{"compound": "TiV3Rh2Pt2", "space_group": "Fmmm", "method": "MACE-MPA-0 (machine-learned potential)", "Voigt–Reuss–Hill shear modulus [GPa]": 93.58, "Hill-averaged Young's modulus [GPa]": 244.5, "maximum phonon frequency at Γ (simulation cell) [cm^-1]": 244.5, "ΔE_mix vs. P4/mmm V2RhPt and P4/mmm Ti2RhPt [meV/atom]": 12.82, "Poisson's ratio (Voigt–Reuss–Hill average)": 0.306, "aggregate compressional wave velocity VP [km/s]": 5.388}
{"compound": "Cu1 F6 Ga1 Na2", "space_group": "C2/m", "method": "DFT (PBEsol)", "Voigt–Reuss–Hill shear modulus [GPa]": 13.97, "Hill-averaged Young's modulus [GPa]": 36.98, "Poisson's ratio (Voigt–Reuss–Hill average)": 0.324, "aggregate compressional wave velocity VP [km/s]": 3.950, "transverse acoustic velocity vT in polycrystalline form [km/s]": 2.017}
{"compound": "ordered Sb0.5As0.5Bi3", "space_group": "R3m", "method": "DFT (PBEsol)", "Voigt–Reuss–Hill shear modulus [GPa]": 16.72, "Hill-averaged Young's modulus [GPa]": 43.93, "Poisson's ratio (Voigt–Reuss–Hill average)": 0.314, "aggregate compressional wave velocity VP [km/s]": 2.584, "transverse acoustic velocity vT in polycrystalline form [km/s]": 1.346, "Debye temperature from elastic constants [K]": 140.3}
{"compound": "Au1 Pd1 Ti6", "space_group": "Pm-3", "method": "PET-OMAD-S (machine-learned potential)", "Voigt–Reuss–Hill shear modulus [GPa]": 64.73, "Hill-averaged Young's modulus [GPa]": 167.2, "single-crystal elastic constant C11 [GPa]": 224.6, "single-crystal elastic constant C12 [GPa]": 88.65, "single-crystal elastic constant C44 [GPa]": 62.64, "Poisson's ratio (Voigt–Reuss–Hill average)": 0.292}
{"compound": "Al5 As4 In2 P3", "space_group": "R3m", "method": "PET-OMAD-S (machine-learned potential)", "Voigt–Reuss–Hill shear modulus [GPa]": 34.36, "Hill-averaged Young's modulus [GPa]": 88.33, "single-crystal elastic constant C11 [GPa]": 121.8, "single-crystal elastic constant C12 [GPa]": 46.20, "single-crystal elastic constant C13 [GPa]": 37.46, "single-crystal elastic constant C33 [GPa]": 131.1}
{"compound": "Bi2 N1 O1 Sc4 Zr2", "space_group": "I4/mmm", "method": "PET-OMat-S (machine-learned potential)", "Voigt–Reuss–Hill shear modulus [GPa]": 27.18, "Hill-averaged Young's modulus [GPa]": 74.06, "single-crystal elastic constant C11 [GPa]": 172.8, "single-crystal elastic constant C12 [GPa]": 65.95, "single-crystal elastic constant C13 [GPa]": 64.38, "single-crystal elastic constant C33 [GPa]": 101.0}
{"compound": "Ca1 Mg3 Zn1", "space_group": "I4mm", "method": "SevenNet-0 (machine-learned potential)", "remark": "doubtful: the cell is unstable against strain in DFT", "Voigt–Reuss–Hill shear modulus [GPa]": 7.69, "Hill-averaged Young's modulus [GPa]": 21.47, "single-crystal elastic constant C11 [GPa]": 35.60, "single-crystal elastic constant C12 [GPa]": 34.45, "single-crystal elastic constant C13 [GPa]": 28.86, "single-crystal elastic constant C33 [GPa]": 60.17}
{"compound": "Ni4 Pd1 Pt1", "space_group": "F-43m", "method": "MACE-MPA-0 (machine-learned potential)", "Voigt–Reuss–Hill shear modulus [GPa]": 69.02, "Hill-averaged Young's modulus [GPa]": 185.8, "single-crystal elastic constant C11 [GPa]": 271.7, "single-crystal elastic constant C12 [GPa]": 165.5, "single-crystal elastic constant C44 [GPa]": 82.26, "Poisson's ratio (Voigt–Reuss–Hill average)": 0.346}
{"compound": "Ca1 F6 Ge1", "space_group": "R-3", "method": "r2SCAN meta-GGA", "Voigt–Reuss–Hill shear modulus [GPa]": 17.84, "Hill-averaged Young's modulus [GPa]": 35.65, "single-crystal elastic constant C11 [GPa]": 31.53, "single-crystal elastic constant C12 [GPa]": -13.84, "single-crystal elastic constant C13 [GPa]": 13.01}
{"compound": "As1 Ga4 P2 Sb1", "space_group": "P3m1", "method": "DFT (PBEsol)", "Voigt–Reuss–Hill shear modulus [GPa]": 38.75, "Hill-averaged Young's modulus [GPa]": 97.80, "single-crystal elastic constant C11 [GPa]": 122.4, "single-crystal elastic constant C12 [GPa]": 48.25, "single-crystal elastic constant C13 [GPa]": 30.90, "single-crystal elastic constant C33 [GPa]": 151.7}
{"compound": "Au3 Cu2 In1", "space_group": "P-6m2", "method": "DFT (PBEsol)", "Voigt–Reuss–Hill shear modulus [GPa]": 23.35, "Hill-averaged Young's modulus [GPa]": 66.34, "single-crystal elastic constant C11 [GPa]": 153.7, "single-crystal elastic constant C12 [GPa]": 133.8, "single-crystal elastic constant C13 [GPa]": 116.5, "single-crystal elastic constant C33 [GPa]": 212.3}
{"compound": "Ba1 Ga2 Se2 Te2", "space_group": "Cccm", "method": "DFT (PBEsol)", "Voigt–Reuss–Hill shear modulus [GPa]": 15.54, "Hill-averaged Young's modulus [GPa]": 39.10, "Poisson's ratio (Voigt–Reuss–Hill average)": 0.258, "aggregate compressional wave velocity VP [km/s]": 3.025, "transverse acoustic velocity vT in polycrystalline form [km/s]": 1.726}
{"compound": "Ti1 V5 W2", "space_group": "I4/mmm", "method": "PET-MAD-S 1.6 (machine-learned potential)", "Voigt–Reuss–Hill shear modulus [GPa]": 39.76, "Hill-averaged Young's modulus [GPa]": 110.1, "single-crystal elastic constant C11 [GPa]": 222.6, "single-crystal elastic constant C12 [GPa]": 125.8, "single-crystal elastic constant C13 [GPa]": 127.4, "single-crystal elastic constant C33 [GPa]": 226.7}
{"compound": "Mn1 Pt1 Rh1 Ta1", "space_group": "I-4m2", "method": "MACE-MPA-0 (machine-learned potential)", "Voigt–Reuss–Hill shear modulus [GPa]": 90.22, "Hill-averaged Young's modulus [GPa]": 236.3, "maximum phonon frequency at Γ (simulation cell) [cm^-1]": 205.1, "Poisson's ratio (Voigt–Reuss–Hill average)": 0.309, "aggregate compressional wave velocity VP [km/s]": 4.743, "transverse acoustic velocity vT in polycrystalline form [km/s]": 2.492}
{"compound": "In1 Na1 Nb1 Te4 Tl1", "space_group": "I222", "method": "PET-OMat-S (machine-learned potential)", "Voigt–Reuss–Hill shear modulus [GPa]": 4.34, "Hill-averaged Young's modulus [GPa]": 11.95, "Poisson's ratio (Voigt–Reuss–Hill average)": 0.377, "aggregate compressional wave velocity VP [km/s]": 1.988, "transverse acoustic velocity vT in polycrystalline form [km/s]": 0.882, "Debye temperature from elastic constants [K]": 90.43}
{"compound": "In6 P5 Sb1", "space_group": "C222", "method": "PET-MAD-S 1.6 (machine-learned potential)", "Voigt–Reuss–Hill shear modulus [GPa]": 27.92, "Hill-averaged Young's modulus [GPa]": 72.57, "Poisson's ratio (Voigt–Reuss–Hill average)": 0.300, "empirically estimated Vickers hardness [GPa]": 4.215, "aggregate compressional wave velocity VP [km/s]": 4.448, "transverse acoustic velocity vT in polycrystalline form [km/s]": 2.379}